First-principles data

| Compound | Symmetry | Theory | Result |
|---|---|---|---|
| TaRe2Al | Fm-3m | GGA-PBEsol | ρph(300 K) along the most conductive axis 11.19 μΩ cm; electrical resistivity anisotropy ratio (max/min) 1.00; phonon contribution to the electrical resistivity at 77 K (Ziman formula) 1.84 μΩ cm; phonon-limited temperature coefficient of resistivity α (300 K) 0.36 % per K; electron momentum relaxation time at 300 K (Drude model) 11.4 fs; ħω_p (PBEsol) 6.20 eV |
| Sr3Ga3Si2AsO14 | P321 | GGA-PBEsol | calculated density 4.73 g/cm^3 |